Calculated properties

Calculations on the reaction Zn-O + CH3OH → Zn-OCH3 + H-O of one molecule with one Zn-O bond in amorphous InGaZnO4 (at one 1.99 Å bond picked as typical, with the attacked Zn bonded to 5 O, and the leaving O to 3 Zn and 1 Ga at angles of 101°, 105° and 132° to the bond, before the molecule comes) with r²SCAN+rVV10 (remark: a learned potential made the glass) yield a q_Bader(attacked Zn) of 1.33 e and a partial charge (Bader) on the leaving O of -1.26 e.